{"compound": "Na2ReNCl4", "space_group": "Imm2", "method": "rev-vdW-DF2", "density ρ [g/cm³]": 3.33, "E_compound − E_competing phases [meV/atom]": 173}
{"compound": "CaBeSi", "space_group": "P-6m2", "method": "r2SCAN", "density ρ [g/cm³]": 2.24, "E_compound − E_competing phases [meV/atom]": 51, "E_coh [eV per atom]": 3.89, "density of states at the Fermi energy [per eV per atom]": 0.35}